First-principles data

MgPd2PtO6 (No. 65)
functional: HSE06+SOC
intrinsic carrier concentration at 300 K: 3.3e+16 cm⁻³

Hf2ZrIr2CuAl3 (No. 38), Mössbauer signal from 193Ir nuclei
functional: r2SCAN
ΔE_Q(Ir): 6.59 mm/s
electric field gradient (EFG) V_zz at iridium nuclei: 42.7 ×10²¹ V/m²
η of the EFG at Ir: 0.03

HfVRh4Zn2 (No. 123)
functional: r2SCAN
Ranganathan–Ostoja-Starzewski anisotropy index: 1.2

CoInTeO6 (P312)
functional: GW (G0W0 from r²SCAN)
computed bandgap energy: 2.90 eV

21H-SiC (No. 156), valence-band holes
functional: HSE06+SOC
thermoelectric power at 600 K and a carrier density of 1e+18 cm⁻³: 699 μV K⁻¹
thermoelectric power at 600 K and a carrier density of 1e+19 cm⁻³: 501 μV K⁻¹
thermoelectric power at 600 K and a carrier density of 1e+20 cm⁻³: 307 μV K⁻¹
thermoelectric power at 600 K and a carrier density of 1e+21 cm⁻³: 130 μV K⁻¹

Hf3Rh2Ir (No. 164), Mössbauer signal from 193Ir nuclei
functional: r2SCAN
ΔE_Q(Ir): 0.13 mm/s
electric field gradient (EFG) V_zz at iridium nuclei: 0.87 ×10²¹ V/m²
η of the EFG at Ir: 0.00

PbBi4Te7 (No. 164), n-type carriers
functional: r²SCAN+SOC
remark: The undoped crystal's own electrons and holes change the coefficient by 10 μV/K or more up to 10¹⁹ per cm³ at 300 K, up to 10¹⁹ at 600 K and up to 10²⁰ at 900 K, and the second set's often at heavier doping and lower temperature too. Those values, of which some even have their sign reversed, hang on the gap, and on giving electrons and holes the same relaxation time. r2SCAN usually makes a gap too narrow. HSE06 gives these bands a gap of 0.07 eV
maximum power factor per unit relaxation time (PF/τ) for Seebeck magnitudes ≥ 100 μV/K at 900 K: 15 ×10¹⁰ W/(m K² s)

2H-LaBr2
functional: r²SCAN+rVV10 shifted to the HSE06 gap
direct optical absorption coefficient α at λ = 589 nm: 11 per μm

Rh2IrPt (No. 123)
functional: r2SCAN
electric field gradient (EFG) V_zz at iridium nuclei: -2.10 ×10²¹ V/m²
η of the EFG at Ir: 0.00
magnitude of C_Q(Ir): 41.5 MHz
maximum iridium nuclear quadrupole resonance (NQR) frequency: 20.7 MHz
electric field gradient (EFG) V_zz at platinum nuclei: 2.49 ×10²¹ V/m²
η of the EFG at Pt: 0.00

rhombohedral LaAlO3 (R-3c), Hf on Al's site next to N on O's site
functional: r2SCAN
remark: Hf_Al–N_O(+5) is lower with its parts further apart; Hf_Al–N_O(+5) may not be converged; Hf_Al–N_O(+4) has rearranged away from the named sites; Hf_Al–N_O(+4) may not be converged
ε(5+/4+) − E_v: -0.45 eV

V7Os (No. 139), Mössbauer signal from 189Os nuclei
functional: r2SCAN
eQV_zz(Os): 1.02 mm/s
electric field gradient (EFG) V_zz at osmium nuclei: 1.43 ×10²¹ V/m²
η of the EFG at Os: 0.00

SrIrPdGe2 (No. 119), Mössbauer signal from 193Ir nuclei
functional: r2SCAN
ΔE_Q(Ir): -1.63 mm/s
electric field gradient (EFG) V_zz at iridium nuclei: -10.5 ×10²¹ V/m²
η of the EFG at Ir: 0.00

Ni2IrTe4 (No. 12)
functional: r2SCAN
magnitude of C_Q(Ir): 89.1 MHz
maximum iridium nuclear quadrupole resonance (NQR) frequency: 45.0 MHz

NaCuC2 (No. 123), T/K = 300
functional: r2SCAN
90% thermal conductivity accumulation frequency at 100 nm grain size: 308 cm-1

monoclinic TaSe3 (001) deposited on cubic Y3Al5O12 (110)
functional: r²SCAN+rVV10
remark: this method failed a lab check: work of separation
work of separation W_sep: 0.60 J/m²

IrBi4Br2 (No. 12)
functional: r²SCAN+rVV10
electric field gradient (EFG) V_zz at iridium nuclei: 6.11 ×10²¹ V/m²
η of the EFG at Ir: 0.56
magnitude of C_Q(Ir): 121 MHz
maximum iridium nuclear quadrupole resonance (NQR) frequency: 63.4 MHz

trigonal Co2AlSi2 (0001) deposited on cubic Si (111)
functional: r²SCAN+rVV10
interface dipole potential step ΔV: 0.70 eV

La5O2NS4 (C2/m), S on O's site, site 4i at 0.5 0 0.09, in the growth that favours it most
functional: r²SCAN with HSE06 band edges
remark: further charges may be stable
defect formation energy at the valence band maximum (q = 0): 1.01 eV

ordered Hf0.5Ti0.5Mn (No. 123)
functional: r2SCAN
Curie temp.: 1020 K
mean-field ordering temperature: 1260 K
Curie–Weiss temperature: 1260 K
magnon band width: 619 meV
spin-wave stiffness coefficient: 1140 meV Å²
exchange stiffness A: 25 pJ/m

Ca3SiO (Imma), N on O's site, in the growth that favours it most
functional: r²SCAN with HSE06 band edges
remark: Its formation energy is below zero at every Fermi level, so either the crystal takes up this defect in bulk, or a competing phase that would limit it isn't listed
formation energy with the Fermi level at midgap: -0.43 eV

MgCu2 (No. 227)
functional: revPBE
longitudinal sound speed c_l: 4.89 km s⁻¹
shear sound velocity: 2.54 km s⁻¹
Θ_D: 342 K
lab value: Debye temperature 332 K (C15)

VPd14Pt (P4/mmm)
functional: r2SCAN
electric field gradient (EFG) V_zz at platinum nuclei: 3.28 ×10²¹ V/m²
η of the EFG at Pt: 0.00

NaLiCoCl4 (No. 5)
functional: r²SCAN+U+rVV10 shifted to the HSE06 gap
computed offset of the absorption onset above the band gap: 0.25 eV

Y2OCl3 (No. 12)
functional: r²SCAN+rVV10 shifted to the HSE06 gap
index of refraction n for 589 nm light: 2.20